r2SCAN predicts that Ga diffusion via vacancies in Nb<sub>4</sub>N<sub>3</sub> (#139) (at a Nb lattice site with a paired Nb vacancy, rich limits bounded by the pure elements or by spontaneously forming vacancies, no competing compounds included) (remark: this method missed its lab check; diffusion in real samples may be far faster) has a Q with thermal equilibrium vacancies (Nb-rich limit) of 4.93 eV and a Q with thermal equilibrium vacancies (N-rich limit) of 3.30 eV. optB86b-vdW on r²SCAN geometries predicts that Ru migration by the vacancy mechanism in NiAl (Pm-3m) (starting from Ru on Al's site and a vacancy of Al, whose lowest pair has Ru moved to Ni's site, rich limits set by the pure elements or spontaneous vacancies, ignoring other compounds) (remark: the same calculation in r2SCAN missed its lab check; a lower, disordered structure isn't counted; an upper bound; diffusion in real samples may be far faster) has a Q with thermal equilibrium vacancies (Ni-rich limit) of 2.50 eV and a Q with thermal equilibrium vacancies (Al-rich limit) of 3.57 eV. optB86b-vdW on r²SCAN geometries predicts that In migration by the vacancy mechanism in RuSi (Pm-3m) (on Si's site, paired with a vacancy of Si, rich limits set by the pure elements or spontaneous vacancies, ignoring other compounds) (remark: the same calculation in r2SCAN missed its lab check; diffusion in real samples may be far faster) has a Q with thermal equilibrium vacancies (Ru-rich limit) of 1.98 eV and a Q with thermal equilibrium vacancies (Si-rich limit) of 2.58 eV. optB86b-vdW on r²SCAN geometries predicts that Y diffusion via vacancies in Ru (#194) (substituting for Ru, as a complex with a vacant Ru site) (remark: the same calculation in r2SCAN missed its lab check on differences between solutes) has an activation energy of diffusion with equilibrium vacancies of 4.34 eV and an extrinsic diffusion activation energy (fixed vacancy concentration) of 1.40 eV. RPBE on r²SCAN geometries gives Pt diffusion via vacancies in CoSi<sub>2</sub> (#225) (initial Pt substitution on the Si sublattice with an Si vacancy, most stable pair places Pt on a Co site, chemical-potential bounds set by the pure elements or zero vacancy formation energy, no other compounds considered) (remark: the same calculation in r2SCAN missed its lab check; a structure wasn't relaxed in its final electronic state; an upper bound; diffusion in real samples may be far faster) a Q with thermal equilibrium vacancies (Co-rich limit) of 2.36 eV and a Q with thermal equilibrium vacancies (Si-rich limit) of 2.98 eV. optB86b-vdW on r²SCAN geometries gives Sc diffusion via vacancies in NiSi (#62) (Ni-substitutional, in a pair with V_Ni, axes chosen so that c > a > b, rich limits at Δμ<sub>i</sub> = 0 or zero vacancy formation energy, whichever is reached first, without other compounds) (remark: the same calculation in r2SCAN missed its lab check; an upper bound; diffusion in real samples may be far faster) a Q with thermal equilibrium vacancies (Ni-rich limit) of 3.37 eV and a Q with thermal equilibrium vacancies (Si-rich limit) of 2.39 eV. optB86b-vdW on r²SCAN geometries predicts that La diffusion via vacancies in RhAl (#221) (at a Rh lattice site with a paired Rh vacancy, rich limits bounded by the pure elements or by spontaneously forming vacancies, no competing compounds included) (remark: the same calculation in r2SCAN missed its lab check; may not be converged with the cell's size; an upper bound; diffusion in real samples may be far faster) has a Q with thermal equilibrium vacancies (Rh-rich limit) of 4.35 eV and a Q with thermal equilibrium vacancies (Al-rich limit) of 2.62 eV. RPBE on r²SCAN geometries gives Re diffusion via vacancies in Ni<sub>3</sub>Si (#221) (at a Ni lattice site with a paired Ni vacancy, rich limits bounded by the pure elements or by spontaneously forming vacancies, no competing compounds included) (remark: the same calculation in r2SCAN missed its lab check; diffusion in real samples may be far faster) a Q with thermal equilibrium vacancies (Ni-rich limit) of 2.31 eV and a Q with thermal equilibrium vacancies (Si-rich limit) of 1.74 eV. PBEsol on r²SCAN geometries gives Nb diffusion via vacancies in W (#223) (substituting for W, as a complex with a vacant W site) (remark: the same calculation in r2SCAN missed its lab check on differences between solutes) an activation energy of diffusion with equilibrium vacancies of 6.66 eV and an extrinsic diffusion activation energy (fixed vacancy concentration) of 2.91 eV. RPBE on r²SCAN geometries predicts that Ir diffusion via vacancies in Ti<sub>2</sub>AlN (#194) (substituting for Al, as a complex with a vacant Al site) (remark: the same calculation in r2SCAN missed its lab check; diffusion in real samples may be far faster) has an equilibrium-vacancy diffusion activation energy with μ_Al set to bulk Al of 3.73 eV. PBEsol on r²SCAN geometries gives Au diffusion via vacancies in VN (#187) (substitutional on the V site, paired with a V vacancy, chemical potentials limited by the elemental phases or spontaneous vacancy formation, competing compounds neglected) (remark: the same calculation in r2SCAN missed its lab check; a structure wasn't relaxed in its final electronic state; diffusion in real samples may be far faster) a Q with thermal equilibrium vacancies (V-rich limit) of 7.27 eV and a Q with thermal equilibrium vacancies (N-rich limit) of 4.52 eV. PBEsol on r²SCAN geometries gives Bi diffusion via vacancies in MoP (#187) (at a P lattice site with a paired P vacancy, rich limits bounded by the pure elements or by spontaneously forming vacancies, no competing compounds included) (remark: the same calculation in r2SCAN missed its lab check; diffusion in real samples may be far faster) a Q with thermal equilibrium vacancies (Mo-rich limit) of 4.08 eV and a Q with thermal equilibrium vacancies (P-rich limit) of 5.60 eV.